We ran r²SCAN on an O atom (bonded to 3 In and 1 Ga; 3.08 Å from the defect) at interstitial H (charge -1; as H on metal; nearest metals Ga at 1.6 Å, Ga at 1.9 Å, Ga at 2.6 Å, Ga at 2.9 Å and Ga at 3.0 Å) in amorphous In-Ga mixed oxide with a molar In-to-Ga ratio of 1:5 (remark: such values missed their lab check; a learned potential made the glass; usually not the lowest form at this charge) and found that its quadrupole coupling C_Q of ¹⁷O is -2.94 MHz and its field-gradient asymmetry η is 0.43.
We ran rev-vdW-DF2//r²SCAN+rVV10 on the reaction O-Mn(C5H5)* + H2 → O-MnH* + CpH (co-reactant's ligand exchange; following O-H* + MnCp2 → O-Mn(C5H5)* + CpH; the grafted Mn is bonded to one O and one OH of the surface) on α-cristobalite SiO2(101) with 4.9 single silanols per nm² (1.63 nm² cell) (remark: not checked against measurements; a second program differs on some of this step's energies; the reference surface isn't in its lowest form; the reference surface relaxed to a lower form) and found that its reaction energy (from the separated reactants to the separated products) is 1.11 eV, its reaction energy (from the separated reactants to the adsorbed products, before desorption) is 0.38 eV and its desorption energy of the gaseous product is 0.73 eV.
When the lanthanum–lithium complex (La_Hf–Li_i) in monoclinic hafnium dioxide (charge +2, spin 1, about C1 symmetry, nucleus: Li with 5 O at 1.80 to 2.26 Å and 3 Hf at 2.51 to 2.78 Å, part of the defect, 2.03 Å from the atom with the most spin) is calculated with PBEsol on HSE06 geometries, the isotropic ⁷Li hyperfine coupling a is -1.33 MHz, the axial ⁷Li hyperfine coupling b (A∥ = a + 2b) is -0.70 MHz, the quadrupole coupling eQVzz/h of ⁷Li is 0.18 MHz and the net spin on the atom (in its Voronoi cell) is -0.004 electrons.
We ran harmonic transition-state theory on RPBE//rev-vdW-DF2 on the reaction AlH(CH3)2* → AlH(CH3)* + CH3* on Al-terminated γ-TiAl(110) precovered with 4.4 N(CH3)2 per nm² (A = 1.37 nm²) (remark: the layer rearranges into a higher form than its reference, and a lower one may exist; only an estimate, as no saddle converged; further bonds break past the saddle) and found that its log10 of the backward rate constant in s⁻¹ (300 °C, per site at unit coverages) is -0.8 and its log10 of the reaction probability per collision from the gas (300 °C, if the layer doesn't block it) is -18.6.
When Ag on Hf's site in HfZrO4 (Pc) (polar orthorhombic phase, Hf and Zr in alternate (001) planes, charge -2, spin 1/2, about C1 symmetry, nucleus: O with 1 Hf at 2.01 Å, 1 Zr at 2.10 Å and 1 Ag at 2.16 Å, 2.16 Å from the atom with the most spin) is calculated with r²SCAN on HSE06 geometries (remark: in a test radical the isotropic part was over 25% off the all-electron value), the isotropic ¹⁷O hyperfine coupling a is -57.5 MHz and the axial ¹⁷O hyperfine coupling b (A∥ = a + 2b) is -21.3 MHz.
When the recoil ejection of MgF4 from the surface of initially clean MgO(100) in which O is replaced by 2 F, 11.4 per square nanometre (MgF4 with its shared ligands kicked outward normal to the surface, its Mg bonded to 1 surface F atoms and its F atoms making 7 bonds to surface Mg, Mg 0.45 Å under the uppermost atom, 1.41 nm², 0 K, one run at 23.88 eV recoil) is calculated with r²SCAN molecular dynamics (remark: the fragment may still share charge with the slab where its flight was stopped), the gain in potential energy (at 7.95 fs) is 2.12 eV, the gain in potential energy (at 15.8 fs) is 4.95 eV, the gain in potential energy (at 24.54 fs) is 7.20 eV, the gain in potential energy (at 34.27 fs) is 9.25 eV, the gain in potential energy (at 44.66 fs) is 11.65 eV and the gain in potential energy (at 57.92 fs) is 14.27 eV.
When As on Zr's site in monoclinic ZrO2 (P21/c) (net spin 0 μB at charge +1 and 1 μB at charge 0) is calculated with DD-r²SCAN (remark: one charge is never the lowest (negative U)), the transition level above valence band (+1/0) is 3.19 eV and the transition level below conduction band (+1/0) is 2.82 eV.
When oxygen interstitial close to the amorphous ZrO2/amorphous Al2O3 interface (5.3 Å into a-ZrO2 from interface 1, 3 Zr neighbours at q = +2, 3 Zr neighbours at q = -2, EF = E_VBM(a-ZrO2), vs. O2 molecules) is calculated with r²SCAN (remark: one site in one model; its depth differs with its charge; not checked against measurements), the formation energy (charge +1) is 0.32 eV and the formation energy (charge -1) is 1.68 eV.
When Si–O bond cleavage in Si(OH)2F-OSiH3 (a cluster model of SiO2) by OH⁻ in aqueous solution (associative pathway, 6 additional explicit waters, etchant concentration 1 mol/L) is calculated with ωB97M-V/SMD//B3LYP-D4 (remark: this method missed its lab check; the change with temperature is unreliable), the Gibbs energy barrier at 80 °C (largest rise from the reactants or any minimum reached first) is 60.7 kJ/mol and the log10 of the Eyring rate per bond in s⁻¹ (80 °C, 1 mol/L of etchant) is 3.9.
We ran RPBE on interstitial chlorine in cubic iron (Im-3m, No. 229) (ferromagnetic, lowest-energy site, Cl coordinated by 6 Fe, referenced to HCl with H2 released) (remark: not checked against measurements; the small cell strains the interstitial, raising its energy) and found that its solution energy (without zero-point energy) is 5.68 eV and its solution energy (with zero-point energy) is 5.70 eV.
When the gas-phase abstraction reaction of F atoms with Al(CH3)2Cl to give Al(CH2)(CH3)Cl and HF is calculated with PW6B95-D3(BJ)//ωB97X-D3(BJ) (remark: the same calculation in ωB97M-V missed its lab check on activation energies; the saddle lies below the separated products), the activation enthalpy at 298 K (from separated reactants, doublet path) is -181.1 kJ/mol.
When a Ga atom (neighbours O at 1.87, 1.91, 1.92, 1.92 and 2.17 Å; nearest metal Ga at 2.94 Å; 3.84 Å from the defect) at interstitial H (charge +1; as a hydroxyl; nearest metals In at 2.3 Å, In at 2.6 Å, In at 2.7 Å, In at 2.7 Å and Ga at 3.0 Å) in amorphous In-Ga mixed oxide with a molar In-to-Ga ratio of 2:1 is calculated with LAK ΔSCF on r²SCAN geometries (remark: not checked against measurements; a learned potential made the glass; without the cell's charged background, about 0.2 eV higher per unit of positive charge), the core-level Ga 2p binding-energy shift (relative to its element's mean in the defect-free film) is 0.07 eV.
We ran LAK on r²SCAN geometries on an In atom (bonded to 5 O at 2.06 to 2.26 Å) in amorphous indium gallium zinc oxide with an atomic ratio of In:Ga:Zn = 1:4:1 (no defects, quench #5) (remark: such values missed their lab check, which had only other elements; a learned potential made the glass) and found that its quadrupole coupling C_Q of ¹¹⁵In is 313 MHz.
When RhCl(PF3)2 + H2O2 → Rh(OOH)(PF3)2 + HCl (gas-phase protonolysis) is calculated with PW6B95-D3(BJ)//ωB97X-D3(BJ) (remark: the same calculation in ωB97M-V missed its lab check on transition metals' reaction enthalpies), the reaction enthalpy at 298 K is 26.0 kJ/mol.
When an O atom (bonded to 1 In and 2 Ga; 2.84 Å from the defect) at an O vacancy (charge +2; the missing O was bonded to 2 In and 1 Ga; nearest metals Ga at 2.1 Å, In at 2.2 Å, In at 2.4 Å, Ga at 2.9 Å and Ga at 3.4 Å) in amorphous In-Ga oxide (In:Ga = 1:2) is calculated with r²SCAN (remark: such values missed their lab check; a learned potential made the glass), the quadrupole coupling C_Q of ¹⁷O is 4.69 MHz and the field-gradient asymmetry η is 0.57.
We ran r²SCAN-D4//ωB97X-D3(BJ) on the reactant complex of the gas-phase protolysis TiI4 + CH3CH2OH → Ti(CH3CH2O)I3 + HI (singlet) (remark: not checked against measurements) and found that its enthalpy at 298 K relative to the separated reactants is -40.6 kJ/mol.